Task: estimate the HSE06 result for the F(O)–Mg(Al) complex in sapphire (aluminium oxide) (charge -1, spin 1/2, about C1 symmetry, nucleus: O with 4 Al at 1.85 to 1.98 Å, 1.87 Å from the atom with the most spin) (remark: this charge is never the stable one).
Answer: net p-electron spin within the atom's projector augmented-wave sphere 0.022 electrons

Task: estimate the binary-encounter-Bethe (BEB) theory on G0W0 levels//ωB97X-D3(BJ) result for gaseous InClI (name: chloroiodoindium) (remark: this method missed its lab check).
Answer: maximum total electron-impact ionization cross section 13.4 Å²

Q: What does HSE06 on r2SCAN geometries give for an O atom (bonded to 1 In and 3 Zn; to 1 In and 2 Zn without the defect; 3.14 Å from the defect) at an O vacancy (charge 0; the missing O was bonded to 2 In and 2 Zn; nearest metals Zn at 1.4 Å, In at 1.8 Å, Zn at 2.3 Å, In at 3.1 Å and Zn at 3.2 Å) in amorphous 1:3:2 indium-gallium-zinc oxide (remark: such values missed their lab check; a learned potential made the glass)?
A: The ¹⁷O C_Q is -3.40 MHz.

Q: What does B2GP-PLYP-D3(BJ)//ωB97X-D3(BJ) give for the gas-phase ion-pair formation e⁻ + YH(OiPr)2 → YH(OiPr)⁺ + OiPr⁻ + e⁻ (remark: not checked against measurements)?
A: The thermochemical threshold Eth(0 K) is 8.90 eV.